DFT results

1. CoSi2(111) without adsorbates, its outer trilayer consisting of one Co plane between two Si planes, C atom (bonded to 3 H and O; one of 4 alike) of intact adsorbed Ti(OMe)4, coverage 0.91 per nm²: RPBE ΔSCF on r²SCAN+rVV10 geometries (remark: its lab check passed, but had no case like this) BE(C 1s) relative to the Fermi edge with single-line experimental calibration 286.51 eV
2. (100)-oriented Si0.5Ge0.5 with a bare surface (tilted dimers, p(2×2) superstructure), C atom (bonded to 3 C and Ru) of intact adsorbed Ru(EtCp)2, coverage 0.82 per nm²: HSE06 ΔSCF on r²SCAN+rVV10 geometries (remark: its lab check passed, but had no case like this; one random arrangement of the alloy; partly dissociated, with a bond stretched by over 18%; less sure, as electrons probably drifted into a level that the hole pulls down) C 1s core-level binding energy (CLBE, from the surface's pre-adsorption vacuum level, aligned to one measured peak) 290.14 eV
3. hydroxylated m-HfO2(-111) surface with terminal OH, bridging OH and H2O coverages of 2.3, 2.3 and 2.3 nm⁻², C atom (bonded to 3 H and C) of intact adsorbed EtSH, coverage 0.76 per nm²: r²SCAN ΔSCF on r²SCAN+rVV10 geometries (remark: its lab check passed, but had no case like this) C 1s core-level binding energy (CLBE, from the surface's pre-adsorption vacuum level, aligned to one measured peak) 290.12 eV
4. clean β-Si3N4(0001) surface, C atom (bonded to 2 H, O and C; C-O 1.45 Å, C-C 1.51 Å; one of 2 alike) of intact adsorbed Si(OEt)4, coverage 0.67 per nm²: r²SCAN ΔSCF on r²SCAN+rVV10 geometries (remark: its lab check passed, but had no case like this; the surface is metastable, as it has a lower form; partly dissociated, with a bond stretched by over 18%) C 1s core-level binding energy (CLBE, from the surface's pre-adsorption vacuum level, aligned to one measured peak) 292.07 eV